First-principles data

[r²SCAN] GdAlO₃ perovskite, (010)-oriented surface, half a plane of GdO termination above O, from the bulk band edges: ionization potential = 4.43 eV
[DD-RSH-CAM] Zn2TeS (Cm), interstitial H: transition level above valence band (+1/-1) = 1.38 eV, transition level below conduction band (+1/-1) = 1.15 eV
[r²SCAN] CrB-type TaB, point defect V_B⁰, at the B-rich extreme: formation energy = 2.74 eV
[r2SCAN+rVV10] WSeS (P6̄m2, No. 187), point defect V_W⁰, 1d position, fractional coordinates 1/3, 2/3, 0.5, tungsten-rich environment: change of net moment = 0.0 μB